Simulation summary

(0001)-oriented wurtzite-phase ZnO, surface-hydroxylated to 5.6 bridging OH groups/nm², surface Zn atom (bonded to 3 O; 1.4 Å below the adsorbate-free surface's top heavy atom) beside intact adsorbed SiH4, areal coverage of 0.92 per square nanometer
functional: PBEsol ΔSCF on r2SCAN+rVV10 geometries
remark: its lab check passed, but had no case like this; the slab has an unscreened polarization field; the slab's own field lowers the top's lines by roughly 0.2 eV against the substrate's; its calibration, in a metal, may not carry over; at best metastable, as a reacted form is lower; a bond of the surface opens
core-level Zn 2p3/2 binding energy (from the vacuum level of the adsorbate-free surface, calibrated to one measured line): 1024.55 eV